Computed values

Calculations on Os on Al's site in wurtzite AlN (P63mc) (charge 0, spin 1/2, about Cs symmetry, nucleus: Al with 4 N at 1.85 to 1.89 Å, 3.26 Å from the atom with the most spin, mean of 2 alike) with PBEsol on HSE06 geometries (remark: the isotropic part lacks core polarization) yield an isotropic ²⁷Al HFCC of 38.8 MHz and a ²⁷Al anisotropic hyperfine constant b (A∥ = a + 2b) of 2.25 MHz. Calculations on N on O's site next to interstitial H in θ-Al2O3 (C2/m) (charge -1, spin 1/2, on the O site with 3 Al at a mean 1.83 Å, about Cs symmetry, nucleus: Al with 4 O at 1.78 to 1.84 Å, 2.18 Å from the atom with the most spin, mean of 2 alike) with DFT-HSE06 (remark: this charge is never the stable one; the isotropic part lacks core polarization) yield an isotropic ²⁷Al HFCC of 247 MHz and a ²⁷Al anisotropic hyperfine constant b (A∥ = a + 2b) of 19.1 MHz.